Within PBEsol, AuKS₂ [#127] is found to have a formation energy of -0.60 eV per atom. Within r2SCAN, Li₇Ge₃OsO₁₂ [#5] is found to have a magnetization M of 0.00 μ_B/atom. Al₃CsF₁₀ [#12] was studied in r2SCAN+rVV10, where its atomic volume equals 12.8 A^3/atom. Co₈Ba₈O₂₃ [#38] was studied in r2SCAN, where its density equals 6.08 g/cm^3, its formation energy ΔEcp relative to the most competing phases equals 28 meV atom⁻¹, its cohesive energy Ec equals 5.10 eV per atom and its DOS at EF equals 0.19 per eV per atom. Within PBE, AlLi₃ [#63] (no spin) is found to have a formation energy of -0.12 eV per atom. SrLu2BeO5 [I4/mcm] was studied in r2SCAN, where its high-frequency dielectric constant equals 4.07, its lowest optical phonon frequency ω_opt(Γ) equals 86 cm^-1 and its highest phonon frequency at Γ with the non-analytical term correction equals 849 cm^-1. RaMnO₄B [#11] was studied in r2SCAN+U+rVV10, where its atomic volume equals 13.8 A^3/atom. Within r2SCAN, PdMgF₆ [#148] is found to have a formation energy of -2.36 eV per atom.